Computed values

formula	space group	case	method	remark	result
GeSi3	P-4m2	Ru dopant on a Ge site (Ru_Ge), ordered alloy	DFT-r2SCAN	-	nearest-neighbour distance dNN of Ru (neighbour: Si), charge 0 2.31 angstrom; Δr(Ru) from the lattice site, q = 0 0.03 angstrom
amorphous In-Zn oxide (In:Zn = 1:2)	-	O atom (bonded to 3 In and 1 Zn; 2.80 Å from the defect) at an O vacancy holding one H (charge +1; as H on metal; the missing O was bonded to 4 In; nearest metals In at 1.9 Å, In at 2.2 Å, In at 2.5 Å, Zn at 2.9 Å and In at 2.9 Å)	DFT-r2SCAN	such values missed their lab check; a learned potential made the glass	¹⁷O C_Q -3.49 MHz; asymmetry ηQ of the quadrupole coupling tensor 0.32
α-quartz SiO2	P3221	Be dopant on a Si site (Be_Si), q = -1, S = 1/2, approximately C1 symmetry	PBEsol on HSE06 geometries	-	summed spin population Σρ(Be) -0.01 electrons; summed spin population Σρ(O) 0.99 electrons; summed spin population Σρ(Si) 0.01 electrons
diamond cubic Si	-	Ta interstitial (Ta_i), charge +1, spin 1, about C3v symmetry, nucleus: Si with 4 Si at 2.33 to 2.46 Å and 1 Ta at 2.44 Å, 2.44 Å from the atom with the most spin	PBEsol on HSE06 geometries	the ground state is unsure; sensitive to the k-mesh; the isotropic part lacks core polarization	²⁹Si isotropic hf coupling (Axx + Ayy + Azz)/3 3.40 MHz; anisotropic part b of the silicon-29 hyperfine interaction (where A∥ = a + 2b) 0.40 MHz
gas-phase reaction IrCp(CO)(CNMe) → IrCp(CNMe) + CO	-	CNMe: methyl isocyanide	a collision-limit estimate on ωB97M(2)//PBE0-D3(BJ)	not checked against measurements; a ground state's spin is unsure	maximum possible log10 k∞ at 200 °C, k∞ in s⁻¹ -13.9; maximum possible log10 k∞ at 300 °C, k∞ in s⁻¹ -8.2; maximum possible log10 k∞ at 400 °C, k∞ in s⁻¹ -4.1
Al2O3(0001) (α phase, clean surface)	-	O atom (bonded to C, and to Al of the surface) of intact adsorbed EtCOOH, coverage 0.73 × 10¹⁴ cm⁻²	r2SCAN ΔSCF on r2SCAN+rVV10 geometries	at best metastable, as a reacted form is lower	initial-state component of the O 1s binding energy shift with respect to the substrate line 3.27 eV
a single Cu adatom on one layer of pseudomorphic Re on Ru(0001)	-	-	transition-state theory on PBEsol with r2SCAN+rVV10's prefactor	not checked against measurements; the added element's arrangement is assumed	hopping rate per path in the easiest direction at 25 °C 8.7e+09 s⁻¹; hopping rate per path in the easiest direction at 100 °C 2.6e+10 s⁻¹; hopping rate per path in the easiest direction at 250 °C 9e+10 s⁻¹
the reaction WOCl4* + Zn* → WOCl3* + ZnCl* on W(110)	-	-	harmonic transition-state theory on RPBE//rev-vdW-DF2	only an estimate, as no saddle converged	common logarithm of the rate constant of the forward reaction in s⁻¹ per site, at 200 °C and unit coverages 13.0; common logarithm of the rate constant of the forward reaction in s⁻¹ per site, at 300 °C and unit coverages 13.1; common logarithm of the rate constant of the forward reaction in s⁻¹ per site, at 400 °C and unit coverages 13.1; log10 of the backward rate constant in site⁻¹ s⁻¹ at 300 °C and unit coverages 4.1
Ru(0001)/w-Al0.67Sc0.33N(0001)/Ru(0001) junction in short circuit	-	6 cation layers thick, ordered alloy with zigzag minority-cation chains, hcp Ru strained to match the film, single domain, abrupt interfaces	TASK on r2SCAN+rVV10 geometries	not checked against measurements; the film is so thin that its interfaces distort its middle	electric field in the film perpendicular to the interfaces (positive in the polarisation direction) 4.1 MV/cm
β-Si3N4	-	Ga dopant on a Si site (Ga_Si), N↑ − N↓ equivalent to 1 μB at q = 0 and 0 μB at q = -1	DFT-r2SCAN	such energies were too low in their lab check	vertical emission energy for radiative electron capture at charge state 0 4.22 eV; vertical hole photoionization energy of the defect in charge state 0 0.77 eV
fluorinated β-Ga2O3(010), θ(F) = 11.6 nm⁻²	-	ligand transfer F* + SiCl4 → Cl* + SiFCl3, which hands Cl to a top Ga atom (originally bonded to 3 F and 2 O; already with 2 Cl in place of as many F), periodic surface cell, 1.37 nm² in area	ωB97M-V//r2SCAN+rVV10	r2SCAN+rVV10 missed its lab check on barriers; other bonds change too; the surface is metastable, as it has a lower form	transition-state energy relative to the adsorbed products 2.35 eV
Zr adatom on Al-terminated L12 Al3Zr(110)	-	bulk-truncated surface, most stable termination	RPBE	the same calculation in r2SCAN missed its lab check on pure metals' adatoms	hopping barrier along [001] 1.11 eV; total activation energy of diffusion (E_form + E_mig) in the [001] direction, stoichiometric crystal at 300 °C 1.95 eV; Em (⊥ [001]) 1.35 eV; Arrhenius activation energy for diffusion (formation + migration) at right angles to [001], stoichiometric material at 300 °C 2.19 eV
the reaction Ta(CH3O)2* → Ta(CH3O)* + CH3O* on N-terminated ε-TaN(10-11)	-	-	harmonic transition-state theory on rev-vdW-DF2	this method missed its lab check on barriers	log10 of the rate constant of the forward reaction in s⁻¹ at 200 °C 4.0; log10 of the rate constant of the forward reaction in s⁻¹ at 300 °C 5.6; log10 of the rate constant of the forward reaction in s⁻¹ at 400 °C 6.7; log10 of the backward rate constant in site⁻¹ s⁻¹ at 300 °C and unit coverages 5.1
inward diffusion of O at the Nb(110) surface	-	1.6 O atoms/nm², from its most stable site up to 2.15 Å deep to that 2.15 to 4.3 Å deep	RPBE + harmonic transition-state theory on rescaled rev-vdW-DF2 geometries and vibrations	-	base-10 logarithm of the rate constant in s⁻¹ at 200 °C 4.4; base-10 logarithm of the rate constant in s⁻¹ at 300 °C 5.9; base-10 logarithm of the rate constant in s⁻¹ at 400 °C 6.9
GaN	P63mc	ordered alloy with Sc on 1 of 2 Ga sites, wurtzite phase, neutral P3m1 GaScN2 cell with complete (0001) layers of Sc, sheared on the (10-10) plane in the [-12-10] direction, remaining stresses relaxed to zero	DFT-r2SCAN	-	strain energy at 21% shear strain 96.0 meV/atom; strain energy at 24.5% shear strain 117.2 meV/atom
the first transition state in the aqueous cleavage of the Si-N bond of Si(NHSiH3)2(OH)-NHSiH3 (a cluster model of silicon nitride) by HF2⁻	-	3 further explicit waters, etchant at 1 mol/L, associative path; at this point: Si-F forms	B3LYP-D4/C-PCM	-	length of the Si–N bond to the leaving group 1.726 angstrom; magnitude of the imaginary vibrational frequency 122 cm^-1; bond-forming Si–F distance 2.177 angstrom; angle of the bond being formed to the leaving-group bond 82 °
the gas-phase ion-pair formation e⁻ + MoMeCl4 → MoMeCl3⁺ + Cl⁻ + e⁻	-	-	r2SCAN-D4//ωB97X-D3(BJ)	not checked against measurements	thermochemical threshold at 0 K 6.98 eV
rutile GeO2	-	Ru interstitial (Ru_i)	r2SCAN with HSE06 band edges	a lower state may be missing; an unsure finite-size correction	zero-phonon line (ZPL) for electron capture at q = +3 2.46 eV; lattice relaxation energy for electron capture by the +3 charge state 0.87 eV; average phonon energy for electron capture in charge state +3 68 meV; S (Huang–Rhys, lower bound) for e⁻ capture at q = +3 12.8; classical activation energy for non-radiative electron capture by a centre of charge +3 0.72 eV; full width at half maximum of the emission band at 300 K for electron capture at charge +3 0.62 eV
dissociative electron ionisation of an isolated WSCl2 molecule into WSCl⁺, atomic chlorine and 2 outgoing electrons	-	-	r2SCAN-D4//ωB97X-D3(BJ)	not checked against measurements; a ground state's spin is unsure	thermochemical threshold at 0 K 12.84 eV
InGaZnO4 in the amorphous phase	-	O atom (bonded to 1 In, 1 Ga and 2 Zn; 3.24 Å from the defect) at an O vacancy (charge 0; the missing O was bonded to 1 In, 1 Ga and 2 Zn; nearest metals Ga at 1.7 Å, Zn at 1.8 Å, Zn at 2.3 Å, In at 2.4 Å and Zn at 3.2 Å)	HSE06 on r2SCAN geometries	such values missed their lab check; a learned potential made the glass; the sign means little, as η is near 1	¹⁷O C_Q -1.26 MHz
polar orthorhombic HfO2	Pca21	Si dopant on a Hf site paired with a Si dopant on a Hf site (Si_Hf–Si_Hf), q = 0, point group C1	RPBE at r2SCAN's lattice	-	mean distance from Si to 2 O neighbours (for the defect's Si with the shorter distance to its nearest O, 96-site cell) 1.715 Å; mean distance from Si to 3 O neighbours (for the defect's Si with the longer distance to its nearest O, 96-site cell) 1.766 Å
AuAl2	Fm-3m	fluorite-type structure, in tension along [100], other stresses relaxed	DFT-r2SCAN	-	separation of the neighboring aluminum atoms pulled apart most under tensile loading to 0% strain 3.003 angstrom; separation of the neighboring aluminum atoms pulled apart most under tensile loading to 1% strain 3.033 angstrom; separation of the neighboring aluminum atoms pulled apart most under tensile loading to 2.5% strain 3.078 angstrom; separation of the neighboring aluminum atoms pulled apart most under tensile loading to 5% strain 3.153 angstrom; separation of the neighboring aluminum atoms pulled apart most under tensile loading to 7.5% strain 3.228 angstrom; separation of the neighboring aluminum atoms pulled apart most under tensile loading to 10% strain 3.303 angstrom
the reaction BO* → B* + O* on Si-terminated CoSi2(111)	-	-	harmonic transition-state theory on RPBE//rev-vdW-DF2	only an estimate, as no saddle converged	log10 of the rate constant of the forward reaction in s⁻¹ at 200 °C -10.2; log10 of the rate constant of the forward reaction in s⁻¹ at 300 °C -6.5; log10 of the rate constant of the forward reaction in s⁻¹ at 400 °C -3.9; log10 of the backward rate constant in site⁻¹ s⁻¹ at 300 °C and unit coverages 8.2
Si3N4/Al0.25Ga0.75N (polar faces)	-	Si atom (bonded to 3 N at 1.73 to 1.76 Å and 1 Si at 2.62 Å; 1.6 Å from the defect's centre; 4.0 Å into the amorphous Si3N4 from the interface at the metal face (0001) of Al0.25Ga0.75N) at an N vacancy (charge +1; 3.4 Å into the amorphous Si3N4 from the interface at the metal face (0001) of Al0.25Ga0.75N) in a stack	r2SCAN ΔSCF on HSE06 geometries	atoms' shifts narrowly missed their lab check; one small model of the interface; the frozen core made Si's shifts 12% too large in test molecules	Si 2p CLS vs. the same atom with the defect absent 0.11 eV
the gas-phase reaction Sr(MeCp)2 → Sr(MeCp) + MeCp	-	-	a collision-limit estimate on r2SCAN-D4//PBE0-D3(BJ)	not checked against measurements	maximum possible log10 k∞ at 200 °C, k∞ in s⁻¹ -18.1; maximum possible log10 k∞ at 300 °C, k∞ in s⁻¹ -11.4; maximum possible log10 k∞ at 400 °C, k∞ in s⁻¹ -6.8
an isolated pair of neutral Cs and Ta atoms	-	lowest electronic state found, relative to the separate atoms	scalar-relativistic r2SCAN	not checked against measurements	interatomic potential at 0.4 Å 8527.8 eV; interatomic potential at 0.45 Å 5892.6 eV; interatomic potential at 0.5 Å 4211.0 eV; interatomic potential at 0.6 Å 2309.2 eV; interatomic potential at 0.7 Å 1325.0 eV; interatomic potential at 0.8 Å 787.8 eV
In-Ga-Zn oxide (amorphous, 4:1:1 metal atomic ratio)	-	O atom (of a hydroxyl; neighbours In at 2.22 Å (which has 6 O), In at 2.28 Å (5 O), In at 2.30 Å (5 O); H at 1.007 Å; 1.01 Å from the defect) at interstitial H (charge +1; as a hydroxyl; nearest metals In at 2.7 Å, Ga at 2.7 Å, In at 2.7 Å, In at 2.8 Å and In at 2.9 Å)	HSE06 ΔSCF on r2SCAN geometries	a learned potential made the glass; without the cell's charged background, about 0.2 eV higher per unit of positive charge	XPS chemical shift ΔEb of the O 1s level relative to its mean in the defect-free film 1.87 eV
the gas-phase dissociation AlMe2(OAc)⁺ → AlMe2⁺ + OAc	-	-	ωB97M-V//ωB97X-D3(BJ)	not checked against measurements	0 K dissociation energy 3.30 eV
H adsorbed on clean Ni(110), coverage 2.9 nm⁻²	-	periodic surface cell, 0.68 nm² in area	r2SCAN+rVV10	its electronic state is in doubt	number of broken back bonds per cell 0.0
reactant complex of the gas-phase abstraction Ru(CH2CHCHCH2)(PhEt) + Cl → Ru(cyclo[C(CH2CH2)CHCHCHCHCH])(CH2CHCHCH2) + HCl	-	doublet; PhEt: ethylbenzene	PW6B95-D3(BJ)//ωB97X-D3(BJ)	not checked against measurements	ΔH(298 K) relative to separated reactants -170.6 kJ mol⁻¹
In-Ga-Zn oxide (amorphous, 2:1:2 metal atomic ratio)	-	In atom (bonded to 5 O and 1 H; to 6 O without the defect; 2.01 Å from the defect) at an O vacancy holding two H (charge +2; as one H on metal and a hydroxyl; the missing O was bonded to 2 In and 2 Zn; nearest metals In at 2.2 Å, In at 2.6 Å, Zn at 2.7 Å, Zn at 3.0 Å and In at 3.8 Å)	LAK on r2SCAN geometries	such values missed their lab check, which had only other elements; a learned potential made the glass; the structure isn't a minimum in HSE06	¹¹⁵In NQCC (C_Q) 197 MHz
RP-type layered perovskite Sr2TiO4	-	(001) film coherently strained to LaNiO3, space group I4/mmm	HSE06 on r2SCAN+rVV10 geometries	not checked against measurements	calculated energy band gap 3.7 eV